Ruddlesden-Popper phase Sr5Hf4O13, stress-free, space group Cmc21, the ideal Ruddlesden-Popper cell's axes a ≤ b, single domain at 0 K and fixed strain; r2SCAN+rVV10 with PBEsol's Born charges and ε∞ (remark: not checked against measurements); εa(0) 27.3; static κ along the b axis 27.3; static relative permittivity along the c axis 20.4